First-principles data

## amorphous In-Ga-O with In:Ga = 1:1, O atom (bonded to 2 In and 2 Ga; 3.09 Å from the defect) at interstitial H (charge -1; as H on metal; nearest metals In at 1.8 Å, Ga at 2.1 Å, In at 2.3 Å, Ga at 3.3 Å and In at 3.4 Å)
HSE06 on r²SCAN geometries results
remark: such values missed their lab check; a learned potential made the glass; usually not the lowest form at this charge
¹⁷O quadrupole coupling constant (C_Q): -1.59 MHz

## aqueous cleavage of the Si-H bond of SiH(SiH3)2-H (a cluster model of silicon) by HF with H3O⁺, 3 more waters included explicitly, 1 mol dm⁻³ etchant with its components already associated, proceeds directly with no adduct
LC-ωPBE-D3(BJ)/SMD//B3LYP-D4 results
remark: this method missed its lab check; the change with temperature is unreliable
log10(k_Eyring/s⁻¹) per bond at 80 °C with 1 mol/L pre-associated etchant: -4.1

## freestanding Hf0.5Zr0.5O2 membrane with (-101) faces and 8 cation layers, derived from the monoclinic P21/c polymorph, alternating Hf and Zr planes, 1 × (2 N substituted for 3 O) per 35 Å² cell on each surface
r²SCAN+rVV10 results
remark: not checked against measurements
average bond length of 2-fold coordinated surface O: 1.98 Å
average net atomic charge (Bader) of surface oxygen with 2 cation neighbors: -1.30 e
average bond length of 3-fold coordinated surface O: 2.09 Å
average net atomic charge (Bader) of surface oxygen with 3 cation neighbors: -1.30 e

## SiO2 on Si0.75Ge0.25(110) strained to Si, Si atom (bonded to 4 Si at 2.35 Å; 8.5 Å into the Si0.75Ge0.25 from the interface) in a stack
HSE06 ΔSCF results
remark: atoms' shifts narrowly missed their lab check; one small model of the interface; the frozen core made Si's shifts 12% too large in test molecules
ΔE_B(Si 2p) referenced to the average line position inside the Si0.75Ge0.25: -0.02 eV

## cubic Ir (iridium) in Fm-3m, #225, (110) biaxial tension, equal in-plane strains, zero out-of-plane normal stress
DFT (r2SCAN) results
remark: not checked against measurements; approximate; only a few wavevectors were tested
soft-phonon-limited theoretical strength (true stress): 40.2 GPa
nominal biaxial strain at the first lattice instability: 7.3 %

## non-crystalline Al2O3 with 7.2 surface OH groups per square nanometer, tricarbonyl(trimethylenemethane)ruthenium adsorbed on a full inhibitor layer of ethanol (bound by EtOH + OH* → C2H5O* + H2O; 5.4 per nm²), supercell area of 1.11 nm²
HSE06-D3(BJ)//r²SCAN+rVV10 results
remark: not checked against measurements; one patch of a glass that a learned potential made; the slab has a lower form
E_ads of the molecule (negative = bound): -0.55 eV

## single Hf atom adsorbed on a suspended 2H-WSe2 monolayer
dielectric-dependent range-separated hybrid r²SCAN results
ground-state charge for electron chemical potential at midgap: 1 e
most positive thermodynamically stable charge: 1 e
lowest thermodynamically stable charge state: -1 e

## amorphous HfO2 with 6.7 OH per nm², reaction O-H* + HfCp(NMe2)3 → O-Hf(C5H5)(NMe2)2* + HNMe2 (HfCp(NMe2)3 = (cyclopentadienyl)tris(dimethylamido)hafnium) at a full inhibitor layer of butanoic acid (bound by nPrCOOH + OH* → C4H7O2* + H2O; 5.0 per nm²), 1.19 nm² cell, gas at 10 Pa
transition-state theory on r²SCAN+rVV10 results
remark: not checked against measurements; from a constrained structure, not a true saddle; one patch of a glass that a learned potential made; the final products' energy is unknown; with estimated vibrations
base-10 logarithm of the per-site net rate in s⁻¹ at 150 °C, assuming no competing reactions: -100.0
base-10 logarithm of the per-site net rate in s⁻¹ at 250 °C, assuming no competing reactions: -82.2
base-10 logarithm of the per-site net rate in s⁻¹ at 350 °C, assuming no competing reactions: -70.2

## bare Mo(110) surface, ordered monolayer of the sulfonic acid C4H10O3S (R-SO3H → RSO3* + ½ H2, R = butyl), coverage 4.77 molecules nm⁻², 1 per surface cell
rev-vdW-DF2 results
remark: this kind of calculation missed its lab check
monolayer thickness (top atom of the uncoated surface to top atom of the molecules, excluding H): 7.2 Å

## GaN (gallium nitride), B-vacancy pair (BGa–VGa), charge -2, spin 1/2, about C1 symmetry, nucleus: Ga with 4 N at 1.93 to 1.99 Å, 4.36 Å from the atom with the most spin
PBEsol on HSE06 geometries results
remark: the isotropic part lacks core polarization
A_iso(⁶⁹Ga): 32.9 MHz
axial hyperfine coupling constant b of ⁶⁹Ga (with A∥ = a + 2b): 6.69 MHz

## Pca2_1 ZrO2 (001) slab in vacuum (3 cation layers), polar axis: c, supercell: 1×2, negative-to-positive face transfer: 1 O²⁻ per 53 Å²
HSE06 on r²SCAN+rVV10 geometries results
remark: not checked against measurements; it may have no barrier to the lower form; rough, as the bare film leaves this phase; only metastable
energy change relative to the bare film per pair of surface charges added (negative = favorable): 3.279 eV

## clean Cu(111) surface, MoO2Cl2 adsorbed on a full inhibitor layer of acetic acid (bound by AcOH → C2H3O2* + ½ H2; 6.7 per nm²), supercell area of 1.48 nm²
transition-state theory on optB88-vdW//r²SCAN+rVV10 results
remark: not checked against measurements; with estimated vibrations
log10 of the rate constant for non-dissociative desorption in s⁻¹ at 250 °C: 12.3